With one-shot HSE06 on r²SCAN+rVV10 orbitals and geometries, we obtain for an M-phase (P21/c) ZrO2 (001) film with 6 layers of metal ions and vacuum on both sides (1 Al (on Zr) + 1 H (interstitial) per 54 Å² 2×1 cell, clean faces, dopants in the first cation layer) (remark: the same calculation in r2SCAN+rVV10 missed its lab check; includes a lasting rearrangement of the host) a segregation energy from the film's middle (negative if favorable) of -1.678 eV per Al.